DFT results

## dissociative electron attachment to gas-phase ZnCl(OCH2CF3) yielding Zn(OCH2CF3)⁻ + Cl
r2SCAN-D4//ωB97X-D3(BJ) results
remark: not checked against measurements
0 K thermochemical threshold energy: 2.42 eV